Simulation summary

crystal  system  functional  remark  result
second transition state in the aqueous cleavage of the Si-Si bond of SiH2(OH)-SiH2PH2 (a cluster model of phosphorus-doped silicon) by OH⁻  3 further explicit waters, etchant at 1 mol/L, associative path; at this point: Si-Si breaks  ωB97M-V/SMD//B3LYP-D4  -  Si(central)–Si(leaving) Wiberg index 0.56; intrinsic atomic orbital partial charge on the central silicon atom 1.14 e; intrinsic atomic orbital (IAO) charge of the departing silicon 0.02 e
first transition state in the aqueous cleavage of the Si-Si bond of Si(AsH2)(SiH3)(OH)-SiH3 (a cluster model of silicon with arsenic) by F⁻  3 further explicit waters, etchant at 1 mol/L, associative path; at this point: Si-F forms  ωB97M-V/SMD//B3LYP-D4  -  Si(central)–Si(leaving) Wiberg index 0.94; intrinsic atomic orbital partial charge on the central silicon atom 0.76 e; intrinsic atomic orbital (IAO) charge of the departing silicon 0.34 e; Wiberg bond order of the Si–F bond being formed 0.20
second transition state in the aqueous cleavage of the Si-Si bond of SiH2(OH)-SiH3 (a cluster model of silicon) by HF  3 further explicit waters, etchant at 1 mol/L, associative path; at this point: Si-Si breaks  ωB97M-V/SMD//B3LYP-D4  -  Si(central)–Si(leaving) Wiberg index 0.10; intrinsic atomic orbital partial charge on the central silicon atom 1.43 e; intrinsic atomic orbital (IAO) charge of the departing silicon -0.28 e
intermediate in the aqueous oxidation of the Si-Si bond of Si(OSiH3)(SiH3)(OH)-SiH3 (a cluster model of silicon with oxygen) by HO2⁻  3 further explicit waters, etchant at 1 mol/L, multistep oxidation; at this point: adduct  ωB97M-V/SMD//B3LYP-D4  -  Si(central)–Si(leaving) Wiberg index 0.89; intrinsic atomic orbital partial charge on the central silicon atom 1.13 e; intrinsic atomic orbital (IAO) charge of the departing silicon 0.28 e
the first intermediate in the aqueous cleavage of the Si-Si bond of SiH2(SiH3)-SiH3 (a cluster model of silicon) by water (helped by ethylenediamine)  3 further explicit waters, etchant at 1 mol/L, associative path; at this point: adduct  ωB97M-V/SMD//B3LYP-D4  -  Si(central)–Si(leaving) Wiberg index 0.96; intrinsic atomic orbital partial charge on the central silicon atom 0.41 e; intrinsic atomic orbital (IAO) charge of the departing silicon 0.32 e; WBI(Si–O, new bond) 0.36
second transition state in the aqueous oxidation of the Si-Si bond of Si(SiH3)F2-SiH3 (a cluster model of silicon) by HOCl  3 further explicit waters, etchant at 1 mol/L, multistep oxidation; at this point: Si-O forms, Si-Si breaks and O-Cl breaks  ωB97M-V/SMD//B3LYP-D4  -  Si(central)–Si(leaving) Wiberg index 0.72; intrinsic atomic orbital partial charge on the central silicon atom 1.24 e; intrinsic atomic orbital (IAO) charge of the departing silicon 0.34 e
the intermediate in the aqueous oxidation of the Si-Si bond of Si(OH)2F-SiH3 (a cluster model of silicon) by H2O2  3 further explicit waters, etchant at 1 mol/L, multistep oxidation; at this point: adduct  ωB97M-V/SMD//B3LYP-D4  -  Si(central)–Si(leaving) Wiberg index 0.88; intrinsic atomic orbital partial charge on the central silicon atom 1.55 e; intrinsic atomic orbital (IAO) charge of the departing silicon 0.28 e
first transition state in the aqueous oxidation of the Si-Si bond of SiH2(OH)-SiH3 (a cluster model of silicon) by H2O2  3 further explicit waters, etchant at 1 mol/L, multistep oxidation; at this point: Si-O forms and 2 H transfers  ωB97M-V/SMD//B3LYP-D4  -  Si(central)–Si(leaving) Wiberg index 0.95; intrinsic atomic orbital partial charge on the central silicon atom 0.86 e; intrinsic atomic orbital (IAO) charge of the departing silicon 0.32 e; Wiberg bond order of the Si–O bond being formed 0.41
first intermediate in the aqueous cleavage of the Si-Si bond of SiHF-Si on an edge of a ten-atom cage cut from silicon and capped with H, as on a (100) face (a cluster model of silicon) by OH⁻  3 further explicit waters, etchant at 1 mol/L, associative path; at this point: adduct  ωB97M-V/SMD//B3LYP-D4  -  Si(central)–Si(leaving) Wiberg index 0.89; intrinsic atomic orbital partial charge on the central silicon atom 0.96 e; intrinsic atomic orbital (IAO) charge of the departing silicon -0.04 e; WBI(Si–O, new bond) 0.67
intermediate in the aqueous oxidation of the Si-Si bond of SiH(SiH3)(OH)-SiH3 (a cluster model of silicon) by HO2⁻  3 further explicit waters, etchant at 1 mol/L, multistep oxidation; at this point: adduct  ωB97M-V/SMD//B3LYP-D4  -  Si(central)–Si(leaving) Wiberg index 0.89; intrinsic atomic orbital partial charge on the central silicon atom 0.81 e; intrinsic atomic orbital (IAO) charge of the departing silicon 0.30 e
first intermediate in the aqueous cleavage of the Si-Si bond of SiH2(OH)-SiF3 (a cluster model of silicon) by F⁻  3 further explicit waters, etchant at 1 mol/L, associative path; at this point: adduct  ωB97M-V/SMD//B3LYP-D4  -  Si(central)–Si(leaving) Wiberg index 0.67; intrinsic atomic orbital partial charge on the central silicon atom 1.11 e; intrinsic atomic orbital (IAO) charge of the departing silicon 1.35 e; WBI(Si–F, new bond) 0.43
second transition state in the aqueous cleavage of the Si-Si bond of Si(SiH3)(OH)2-SiH3 (a cluster model of silicon) by water (helped by F⁻)  3 further explicit waters, etchant at 1 mol/L, associative path; at this point: Si-Si breaks  ωB97M-V/SMD//B3LYP-D4  -  Si(central)–Si(leaving) Wiberg index 0.36; intrinsic atomic orbital partial charge on the central silicon atom 1.38 e; intrinsic atomic orbital (IAO) charge of the departing silicon -0.15 e
second transition state in the aqueous oxidation of the Si-Si bond of SiHF2-SiH3 (a cluster model of silicon) by H2O2  3 further explicit waters, etchant at 1 mol/L, multistep oxidation; at this point: Si-O forms, Si-Si breaks, O-O breaks and H transfer  ωB97M-V/SMD//B3LYP-D4  -  Si(central)–Si(leaving) Wiberg index 0.71; intrinsic atomic orbital partial charge on the central silicon atom 1.42 e; intrinsic atomic orbital (IAO) charge of the departing silicon 0.28 e
first intermediate in the aqueous cleavage of the Si-Si bond of SiH2-Si on an edge of a ten-atom cage cut from silicon and capped with H, as on a (100) face (a cluster model of silicon) by HF2⁻  3 further explicit waters, etchant at 1 mol/L, associative path; at this point: adduct  ωB97M-V/SMD//B3LYP-D4  -  Si(central)–Si(leaving) Wiberg index 0.76; intrinsic atomic orbital partial charge on the central silicon atom 0.57 e; intrinsic atomic orbital (IAO) charge of the departing silicon -0.10 e; WBI(Si–F, new bond) 0.30
second transition state in the aqueous oxidation of the Si-Si bond of SiH2(SiH3)-SiH3 (a cluster model of silicon) by ClO⁻  3 further explicit waters, etchant at 1 mol/L, multistep oxidation; at this point: Si-O forms, Si-Si breaks and O-Cl breaks  ωB97M-V/SMD//B3LYP-D4  -  Si(central)–Si(leaving) Wiberg index 0.82; intrinsic atomic orbital partial charge on the central silicon atom 0.52 e; intrinsic atomic orbital (IAO) charge of the departing silicon 0.32 e
first transition state in the aqueous cleavage of the Si-Si bond of SiF-Si across the dimer of a nine-atom cage cut from Si(100) and capped with H (a cluster model of silicon) by OH⁻  3 further explicit waters, etchant at 1 mol/L, associative path; at this point: Si-O forms and H transfer  ωB97M-V/SMD//B3LYP-D4  -  Si(central)–Si(leaving) Wiberg index 0.94; intrinsic atomic orbital partial charge on the central silicon atom 0.63 e; intrinsic atomic orbital (IAO) charge of the departing silicon 0.03 e; Wiberg bond order of the Si–O bond being formed 0.05
second intermediate in the aqueous cleavage of the Si-Si bond of Si(OH)-Si at a corner of a ten-atom cage cut from silicon and capped with H, as on a (111) face (a cluster model of silicon) by HF2⁻  3 further explicit waters, etchant at 1 mol/L, associative path; at this point: with the bond broken and a new group on the center  ωB97M-V/SMD//B3LYP-D4  -  Si(central)–Si(leaving) Wiberg index 0.38; intrinsic atomic orbital partial charge on the central silicon atom 0.99 e; intrinsic atomic orbital (IAO) charge of the departing silicon -0.18 e; WBI(Si–F, new bond) 0.47
transition state in the aqueous oxidation of the Si-Si bond of Si(SiH3)2(OH)-SiH3 (a cluster model of silicon) by H2O2  no further explicit waters, etchant at 1 mol/L, one-step oxidation; at this point: 2 Si-O bonds form, Si-Si breaks, O-O breaks and H transfer  ωB97M-V/SMD//B3LYP-D4  a closed shell was kept, though an open one is lower; probably too high, as this functional overestimates saddles with a long O-O bond  Si(central)–Si(leaving) Wiberg index 0.67; intrinsic atomic orbital partial charge on the central silicon atom 0.70 e; intrinsic atomic orbital (IAO) charge of the departing silicon 0.41 e; Wiberg bond order of the Si–O bond being formed 0.35
intermediate in the aqueous oxidation of the Si-Si bond of Si(OSiH3)3-SiH3 (a cluster model of silicon under its native oxide) by peracetic acid  3 further explicit waters, etchant at 1 mol/L, multistep oxidation; at this point: adduct  ωB97M-V/SMD//B3LYP-D4  -  Si(central)–Si(leaving) Wiberg index 0.84; intrinsic atomic orbital partial charge on the central silicon atom 1.50 e; intrinsic atomic orbital (IAO) charge of the departing silicon 0.30 e
third transition state in the aqueous oxidation of the Si-Si bond of SiHF2-SiH3 (a cluster model of silicon) by HO2⁻  3 further explicit waters, etchant at 1 mol/L, multistep oxidation; at this point: Si-O forms and Si-O breaks  ωB97M-V/SMD//B3LYP-D4  the vibrations don't confirm a saddle  Si(central)–Si(leaving) Wiberg index 0.93; intrinsic atomic orbital partial charge on the central silicon atom 1.28 e; intrinsic atomic orbital (IAO) charge of the departing silicon 0.45 e; Wiberg bond order of the Si–O bond being formed 0.07
first transition state in the aqueous oxidation of the Si-Si bond of Si(OH)-Si under the dimer of a nine-atom cage cut from Si(100) and capped with H (a cluster model of silicon) by HO2⁻  3 further explicit waters, etchant at 1 mol/L, multistep oxidation; at this point: Si-O forms  ωB97M-V/SMD//B3LYP-D4  -  Si(central)–Si(leaving) Wiberg index 0.92; intrinsic atomic orbital partial charge on the central silicon atom 0.67 e; intrinsic atomic orbital (IAO) charge of the departing silicon 0.17 e; Wiberg bond order of the Si–O bond being formed 0.18
the second transition state in the aqueous cleavage of the Si-Si bond of Si(SiH3)2(OH)-SiH3 (a cluster model of silicon) by water  4 further explicit waters, in pure water, associative path; at this point: H transfer  ωB97M-V/SMD//B3LYP-D4  -  Si(central)–Si(leaving) Wiberg index 0.73; intrinsic atomic orbital partial charge on the central silicon atom 0.77 e; intrinsic atomic orbital (IAO) charge of the departing silicon 0.11 e
first transition state in the aqueous cleavage of the Si-Si bond of SiH2(OH)-SiH2CH3 (a cluster model of carbon-doped silicon) by OH⁻  3 further explicit waters, etchant at 1 mol/L, associative path; at this point: Si-O forms  ωB97M-V/SMD//B3LYP-D4  -  Si(central)–Si(leaving) Wiberg index 0.94; intrinsic atomic orbital partial charge on the central silicon atom 0.85 e; intrinsic atomic orbital (IAO) charge of the departing silicon 0.58 e; Wiberg bond order of the Si–O bond being formed 0.12
second transition state in the aqueous cleavage of the Si-Si bond of Si(GeH3)(SiH3)(OH)-SiH3 (a cluster model of SiGe) by OH⁻  3 further explicit waters, etchant at 1 mol/L, associative path; at this point: Si-Si breaks  ωB97M-V/SMD//B3LYP-D4  -  Si(central)–Si(leaving) Wiberg index 0.33; intrinsic atomic orbital partial charge on the central silicon atom 1.03 e; intrinsic atomic orbital (IAO) charge of the departing silicon -0.14 e